Computed values

- Al3PAsSb (Imm2): r2SCAN volume 24.1 Å³ per atom
- ordered GaP0.625As0.375 (Pm): GFN1-xTB (tight binding) lowest optical phonon at the zone centre (negative if imaginary) 49.74 cm⁻¹
- CuAlMo2O8 (P2): PBEsol formation energy -2.00 eV per atom
- K3MnAs2 (Ibam): PBE magnetic moment 0.67 μB per atom